Computed values

According to DFT-r2SCAN, a (102)-oriented surface of ruthenium silicide (Ru3Si) in P4/mmm, no. 123 has a r2SCAN E_ad(H2O) of -0.52 eV, a r2SCAN E_ad(NH3) of -1.11 eV and a r²SCAN relative adsorption energy ΔΔE_ads(H2O − NH3) of 0.587 eV.